| Crystal | Space group | Functional | Energy relative to the composition-weighted average of BaS and SrS in their P63/mmc forms [meV per atom] |
|---|---|---|---|
| Ba7SrS8 | P-6m2 | HSE06 hybrid DFT | 7.019 |